With PBEsol, we obtain for randomly distributed Pd_Ru substitutional defects in RuAl intermetallic (Pm-3m, no. 221) (c = 2.8/100 per lattice site, or 6% relative to Ru sites only) a density of 8.05 g/cm³ and a volume change from the perfect crystal with as many sites (uncertain by 0.5 points or more) of 0.3 %.

Calculations on a polar o-phase (Pca21) HfO2 (100) film with 6 layers of metal ions and vacuum on both sides (Nd-doped in the outermost cation plane, 2 Hf replaced and 1 O removed per 1×2 cell of 51 Å², no adsorbates, polar axis c) with one-shot HSE06 on r²SCAN+rVV10 orbitals and geometries (remark: not checked against measurements; the doped film is only metastable; includes a lasting rearrangement of the host) yield a solution energy (taking up hexagonal Nd2O3 and giving off monoclinic HfO2) of -0.154 eV per Nd.